According to DFT (r2SCAN), Zn<sub>2</sub>SiSe<sub>4</sub> [I-42m] (remark: signs depend on the cell's orientation) has a piezoelectric polarisation per unit strain, e<sub>14</sub> of 0.05 C/m² and a piezoelectric polarisation per unit strain, e<sub>36</sub> of 0.11 C/m².

According to DFT (r2SCAN), PtSi<sub>3</sub>As<sub>2</sub> [P1] (remark: signs depend on the cell's orientation) has a piezoelectric polarisation per unit strain, e<sub>11</sub> of 0.06 C/m², a piezoelectric polarisation per unit strain, e<sub>12</sub> of -0.06 C/m², a piezoelectric polarisation per unit strain, e<sub>13</sub> of 0.02 C/m², a piezoelectric polarisation per unit strain, e<sub>14</sub> of 0.00 C/m², a piezoelectric polarisation per unit strain, e<sub>15</sub> of 0.06 C/m² and a piezoelectric polarisation per unit strain, e<sub>16</sub> of -0.19 C/m².

According to r2SCAN and PBEsol+U, NiGaCr<sub>4</sub>S<sub>8</sub> [F-43m] (remark: signs depend on the cell's orientation) has a piezoelectric polarisation per unit strain, e<sub>14</sub> of 0.03 C/m².

According to DFT (r2SCAN), ordered Sr<sub>0.5</sub>Ca<sub>0.5</sub>CrO<sub>4</sub> [I-4m2] (remark: signs depend on the cell's orientation) has a piezoelectric polarisation per unit strain, e<sub>15</sub> of 0.11 C/m² and a piezoelectric polarisation per unit strain, e<sub>31</sub> of 0.04 C/m².

At the r2SCAN+rVV10 and r2SCAN level, BaAu<sub>2</sub>GeSe<sub>3</sub>S [P1] (remark: signs depend on the cell's orientation) shows a piezoelectric polarisation per unit strain, e<sub>21</sub> of -0.01 C/m², a piezoelectric polarisation per unit strain, e<sub>22</sub> of 0.06 C/m², a piezoelectric polarisation per unit strain, e<sub>23</sub> of 0.08 C/m², a piezoelectric polarisation per unit strain, e<sub>24</sub> of 0.06 C/m², a piezoelectric polarisation per unit strain, e<sub>25</sub> of -0.02 C/m² and a piezoelectric polarisation per unit strain, e<sub>26</sub> of 0.15 C/m².

At the r2SCAN+U and HSE06 level, TaV2O6 [P1] (remark: signs depend on the cell's orientation) shows a piezoelectric polarisation per unit strain, e<sub>31</sub> of -0.93 C/m², a piezoelectric polarisation per unit strain, e<sub>32</sub> of -0.24 C/m², a piezoelectric polarisation per unit strain, e<sub>33</sub> of -0.63 C/m², a piezoelectric polarisation per unit strain, e<sub>34</sub> of -0.37 C/m², a piezoelectric polarisation per unit strain, e<sub>35</sub> of -0.27 C/m² and a piezoelectric polarisation per unit strain, e<sub>36</sub> of 0.09 C/m².

According to DFT (r2SCAN), AuGeAs [C2] (remark: signs depend on the cell's orientation) has a piezoelectric polarisation per unit strain, e<sub>34</sub> of 0.17 C/m² and a piezoelectric polarisation per unit strain, e<sub>36</sub> of -0.22 C/m².

At the DFT (r2SCAN) level, 33R-SiC (remark: signs depend on the cell's orientation) shows a piezoelectric polarisation per unit strain, e<sub>15</sub> of 0.02 C/m², a piezoelectric polarisation per unit strain, e<sub>22</sub> of 0.00 C/m², a piezoelectric polarisation per unit strain, e<sub>31</sub> of -0.01 C/m² and a piezoelectric polarisation per unit strain, e<sub>33</sub> of 0.06 C/m².

According to r2SCAN+U and HSE06, β1-potassium hexafluorouranate(IV) (remark: signs depend on the cell's orientation) has a piezoelectric polarisation per unit strain, e<sub>11</sub> of 0.26 C/m².

According to DFT (r2SCAN), ordered Sr<sub>1.25</sub>Ca<sub>0.75</sub>Si [Pm] (remark: signs depend on the cell's orientation) has a piezoelectric polarisation per unit strain, e<sub>11</sub> of -0.05 C/m², a piezoelectric polarisation per unit strain, e<sub>12</sub> of 0.12 C/m², a piezoelectric polarisation per unit strain, e<sub>13</sub> of 0.12 C/m², a piezoelectric polarisation per unit strain, e<sub>15</sub> of 0.02 C/m², a piezoelectric polarisation per unit strain, e<sub>24</sub> of -0.13 C/m² and a piezoelectric polarisation per unit strain, e<sub>26</sub> of 0.08 C/m².

At the DFT (r2SCAN) level, Li4Al3Si3O12Cl [P-43n] (remark: signs depend on the cell's orientation) shows a piezoelectric polarisation per unit strain, e<sub>14</sub> of 0.21 C/m².

According to r2SCAN+rVV10 and r2SCAN, MgCd<sub>2</sub>Se<sub>3</sub> [Imm2] (remark: signs depend on the cell's orientation) has a piezoelectric polarisation per unit strain, e<sub>15</sub> of -0.22 C/m², a piezoelectric polarisation per unit strain, e<sub>24</sub> of 0.23 C/m², a piezoelectric polarisation per unit strain, e<sub>31</sub> of -0.24 C/m², a piezoelectric polarisation per unit strain, e<sub>32</sub> of 0.23 C/m² and a piezoelectric polarisation per unit strain, e<sub>33</sub> of 0.01 C/m².

At the r2SCAN+rVV10 and r2SCAN level, HgAsP [P3m1] (remark: signs depend on the cell's orientation) shows a piezoelectric polarisation per unit strain, e<sub>15</sub> of 0.05 C/m², a piezoelectric polarisation per unit strain, e<sub>22</sub> of -0.05 C/m², a piezoelectric polarisation per unit strain, e<sub>31</sub> of -0.05 C/m² and a piezoelectric polarisation per unit strain, e<sub>33</sub> of 0.13 C/m².

At the r2SCAN+rVV10 and r2SCAN level, MgGa<sub>2</sub>Te<sub>2</sub>Se<sub>2</sub> [P1] (remark: signs depend on the cell's orientation) shows a piezoelectric polarisation per unit strain, e<sub>11</sub> of 0.06 C/m², a piezoelectric polarisation per unit strain, e<sub>12</sub> of 0.00 C/m², a piezoelectric polarisation per unit strain, e<sub>13</sub> of 0.03 C/m², a piezoelectric polarisation per unit strain, e<sub>14</sub> of -0.08 C/m², a piezoelectric polarisation per unit strain, e<sub>15</sub> of 0.01 C/m² and a piezoelectric polarisation per unit strain, e<sub>16</sub> of 0.01 C/m².

At the r2SCAN+U and HSE06 level, Sr<sub>3</sub>Cr<sub>2</sub>HfO<sub>9</sub> [C2] (remark: signs depend on the cell's orientation) shows a piezoelectric polarisation per unit strain, e<sub>14</sub> of 0.30 C/m², a piezoelectric polarisation per unit strain, e<sub>16</sub> of -0.35 C/m², a piezoelectric polarisation per unit strain, e<sub>21</sub> of -0.25 C/m², a piezoelectric polarisation per unit strain, e<sub>22</sub> of -1.07 C/m², a piezoelectric polarisation per unit strain, e<sub>23</sub> of -0.07 C/m² and a piezoelectric polarisation per unit strain, e<sub>25</sub> of 0.31 C/m².

According to DFT (r2SCAN), beta-NaFeO2-type ZnGeN<sub>2</sub> (remark: signs depend on the cell's orientation) has a piezoelectric polarisation per unit strain, e<sub>15</sub> of -0.30 C/m², a piezoelectric polarisation per unit strain, e<sub>24</sub> of -0.27 C/m², a piezoelectric polarisation per unit strain, e<sub>31</sub> of -0.41 C/m², a piezoelectric polarisation per unit strain, e<sub>32</sub> of -0.42 C/m² and a piezoelectric polarisation per unit strain, e<sub>33</sub> of 0.66 C/m².

According to DFT (r2SCAN), RbBe2B2O4(BO3) [Pmn21] (remark: signs depend on the cell's orientation) has a piezoelectric polarisation per unit strain, e<sub>15</sub> of 0.14 C/m², a piezoelectric polarisation per unit strain, e<sub>24</sub> of 0.05 C/m², a piezoelectric polarisation per unit strain, e<sub>31</sub> of 0.12 C/m², a piezoelectric polarisation per unit strain, e<sub>32</sub> of -0.33 C/m² and a piezoelectric polarisation per unit strain, e<sub>33</sub> of 0.10 C/m².

At the DFT (r2SCAN) level, Li2CdSnS4 [Pmn21] (remark: signs depend on the cell's orientation) shows a piezoelectric polarisation per unit strain, e<sub>15</sub> of 0.18 C/m², a piezoelectric polarisation per unit strain, e<sub>24</sub> of 0.14 C/m², a piezoelectric polarisation per unit strain, e<sub>31</sub> of 0.16 C/m², a piezoelectric polarisation per unit strain, e<sub>32</sub> of 0.22 C/m² and a piezoelectric polarisation per unit strain, e<sub>33</sub> of -0.35 C/m².

According to r2SCAN+rVV10 and r2SCAN, Ga2TeSeS [Cc, #9] (remark: signs depend on the cell's orientation) has a piezoelectric polarisation per unit strain, e<sub>31</sub> of 0.01 C/m², a piezoelectric polarisation per unit strain, e<sub>32</sub> of -0.16 C/m², a piezoelectric polarisation per unit strain, e<sub>33</sub> of 0.27 C/m² and a piezoelectric polarisation per unit strain, e<sub>35</sub> of 0.00 C/m².

At the r2SCAN+rVV10 and r2SCAN level, CaAgSb [P6<sub>3</sub>mc] (remark: signs depend on the cell's orientation) shows a piezoelectric polarisation per unit strain, e<sub>15</sub> of -0.12 C/m², a piezoelectric polarisation per unit strain, e<sub>31</sub> of -0.22 C/m² and a piezoelectric polarisation per unit strain, e<sub>33</sub> of 0.73 C/m².

According to DFT (r2SCAN), BeCdGe<sub>2</sub>P<sub>4</sub> [I-4] (remark: signs depend on the cell's orientation) has a piezoelectric polarisation per unit strain, e<sub>14</sub> of 0.06 C/m², a piezoelectric polarisation per unit strain, e<sub>15</sub> of 0.00 C/m², a piezoelectric polarisation per unit strain, e<sub>31</sub> of 0.05 C/m² and a piezoelectric polarisation per unit strain, e<sub>36</sub> of 0.10 C/m².

According to DFT (r2SCAN), Ge<sub>2</sub>Ta<sub>2</sub>O<sub>8</sub>(SO<sub>4</sub>) [Cc] (remark: signs depend on the cell's orientation) has a piezoelectric polarisation per unit strain, e<sub>11</sub> of 0.36 C/m², a piezoelectric polarisation per unit strain, e<sub>12</sub> of 0.06 C/m², a piezoelectric polarisation per unit strain, e<sub>13</sub> of -0.03 C/m², a piezoelectric polarisation per unit strain, e<sub>15</sub> of -0.02 C/m², a piezoelectric polarisation per unit strain, e<sub>24</sub> of 0.24 C/m² and a piezoelectric polarisation per unit strain, e<sub>26</sub> of 0.14 C/m².

At the DFT (r2SCAN) level, In3AlN4 [Cm] (remark: signs depend on the cell's orientation) shows a piezoelectric polarisation per unit strain, e<sub>11</sub> of 0.44 C/m², a piezoelectric polarisation per unit strain, e<sub>12</sub> of -0.62 C/m², a piezoelectric polarisation per unit strain, e<sub>13</sub> of 0.08 C/m², a piezoelectric polarisation per unit strain, e<sub>15</sub> of 0.66 C/m², a piezoelectric polarisation per unit strain, e<sub>24</sub> of 0.05 C/m² and a piezoelectric polarisation per unit strain, e<sub>26</sub> of -0.48 C/m².

According to DFT (r2SCAN), BeZnSi<sub>2</sub>As<sub>4</sub> [I-4] (remark: signs depend on the cell's orientation) has a piezoelectric polarisation per unit strain, e<sub>14</sub> of 0.13 C/m², a piezoelectric polarisation per unit strain, e<sub>15</sub> of 0.00 C/m², a piezoelectric polarisation per unit strain, e<sub>31</sub> of 0.02 C/m² and a piezoelectric polarisation per unit strain, e<sub>36</sub> of 0.15 C/m².